First-principles data

- thermal ALD of TaN on N-terminated ε-TaN(10-11) from TaCl5, then (CH3)2NNH2, doses: 10 Pa for 2 s then 100 Pa for 10 s, with 5 s purges: a mean-field microkinetic model on RPBE//rev-vdW-DF2 (worse than guessing on published processes) (remark: this model missed its lab check; the model lacks some of a nitride's states, so a lack of growth may be false; saturation is unsure, as dense layers rebuild the surface; no growth of TaN; that may be false, as this functional puts deposition too far uphill) net growth per cycle of nitrogen at a deposition temperature of 100 °C 0.00 atoms/nm², net growth per cycle of tantalum at a deposition temperature of 100 °C 0.00 atoms/nm²